- InGaPAs (Pmm2): GGA-PBE maximum distance from In to its first-shell neighbors 2.634 Å
- ilmenite-type LiNbO3 (R-3): GGA-PBE direction-averaged hole mass mh (harmonic mean) 1.824 m₀
- ordered Ba0.75Sr0.25Si2 (R32), (11-20) in-plane biaxial strain of -1.6%: GGA-PBEsol unit-cell parameter c 11.33 Å, calculated density 4.241 g/cm3, avg. NN distance rNN 2.678 Å, shortest Sr–neighbor distance in the first coordination shell 3.243 Å, maximum distance from Sr to its first-shell neighbors 3.320 Å, ε⊥ (normal to the (11-20) plane) 0.980 %
- MgNi2O3 (P-3m1), (0001) in-plane biaxial strain of -1%: GGA-PBEsol (remark: doubtful: the gap is so narrow that the bands may be inverted) direction-averaged hole mass mh (harmonic mean) 1.392 m₀
- Sb2Te2Se, 2D slab, biaxial in-plane strain ε = +4%: HSE06@PBE CBM depth below vacuum 4.32 eV
- ordered Hg0.5Zn0.5S (P3m1): GGA-PBE calculated smallest valence-to-conduction band gap at the same k-point 0.374 eV
- Ta3VSe10 (Amm2): r²SCAN cell volume per atom 32.1 Å^3/atom
- Ga3InO6 (Cm): MACE-MPA-0+D3(BJ) (machine-learned potential) ΔEf -2.00 eV/atom
- NbWS2Se2 (P-6m2): GFN1-xTB (tight binding) frequency of the lowest Γ-point optical mode (negative values denote imaginary frequencies) 14.84 cm-1
- BaCaMg4As4 (P2/m): GGA-PBEsol cell volume per atom 24.8 Å^3/atom
- GdZr2F11 (Ibam): PBE+U maximum site-projected spin moment 6.830 μB
- HfRhGe (P-62m), (10-10) in-plane biaxial strain of +3%: GGA-PBE calculated bandgap 0.00 eV
- HfTa2VSi4 (Pmm2): PET-MAD-S 1.6 (machine-learned potential) (remark: doubtful: it relaxed to a cell whose proportions differ from the given one's by over 8%; without LO-TO splitting) top zone-centre optical mode 416 cm-1
- rock-salt strontium telluride (Fm-3m), uniaxially strained by +1.2% along [001]: rSCAN total energy per atom referenced to zero strain 1.157 meV atom⁻¹, applied uniaxial stress (σ > 0 for tension) 0.883 GPa
- ScBAlN3 (P3m1): PET-OMAD-S (machine-learned potential) frequency of the lowest Γ-point optical mode (negative values denote imaginary frequencies) 40.64 cm-1
- AgBiS2 (silver bismuth sulfide) (R-3m), uniaxially strained by +3.6% along [11-20]: GGA-PBEsol total energy per atom referenced to zero strain 5.469 meV atom⁻¹, applied uniaxial stress (σ > 0 for tension) 2.289 GPa
- Cu7In3 (C2), uniaxially strained by -1% along [010]: GGA-PBE density of states within about 0.2 eV of the Fermi energy 0.265 states/eV per atom, total energy per atom referenced to zero strain 0.652 meV atom⁻¹
- Ga3Al5N8 (Cm), -1.5% biaxial strain in the (001) plane: GGA-PBEsol a-axis length 20.68 Å, b 3.092 Å, unit-cell parameter c 5.475 Å, calculated density 4.472 g/cm3, avg. NN distance rNN 1.890 Å, shortest Al–neighbor distance in the first coordination shell 1.878 Å
- cubic PbZrO3 (Pm-3m): HSE calculated bandgap 3.48 eV
- ordered WSe0.5Te1.5 (P3m1): PBE0 calculated bandgap 1.83 eV
- ScYN2 (P4/mmm): LDA ΔEf -2.39 eV/atom
- Sr3ZrTi2O9 (P4/mmm), (110) in-plane biaxial strain of +1%: r²SCAN calculated bandgap 2.17 eV
- Co3ZnSi5 (P3m1), +3.6% (0001) biaxial strain, out-of-plane dimension fixed: GFN1-xTB (tight binding) total energy per atom referenced to zero strain 32.61 meV atom⁻¹, average in-plane stress (tensile positive) 9.165 GPa
- Cr2MoCN2 (Amm2), pressure: 6 GPa: rev-vdW-DF2 DOS at the Fermi level 0.567 states/eV per atom